First-principles data

Formula & Case & Theory & Remark & Result \\
\hline
α-cristobalite SiO$_2$(101) with a single-silanol density of 4.9 nm⁻² & reaction O-AlMeCl* + H2 → O-AlHCl* + CH4 (co-reactant's ligand exchange; following O-H* + AlMe2Cl → O-AlMeCl* + CH4; the grafted Al is bonded to one O and one OH of the surface), 1.63 nm² cell & HSE06-D3(BJ)//r²SCAN+rVV10 & - & calculated pre-reaction bandgap of the thin slab with surface states included 6.39 eV; vacuum-aligned highest occupied eigenvalue of the initial slab -7.99 eV; vacuum-aligned lowest empty level of the slab before the surface reaction -1.60 eV; calculated band gap of the thin slab at the transition state (surface states included) 5.34 eV; calculated thin-slab E$_g$ including surface states after reaction and desorption of any gaseous byproduct 6.81 eV; vacuum-aligned highest occupied eigenvalue of the slab in the final state without any gas-phase product -8.45 eV \\
H-Ge(111) surface with each top Ge atom singly terminated & etch step (*Ge)GeH2F + HF(g) + H2O(g) → *GeH + GeH2F2(g) + H2O(g) (HF breaking the last Ge-Ge back bond, with H2O as the proton's relay), 1.25 nm² cell & HSE06-D3(BJ)//r²SCAN+rVV10 & its k-points omit Γ, so the gap may be too wide; the saddle covers only part of the step & calculated thin-slab band gap including surface states at the transition state 1.77 eV \\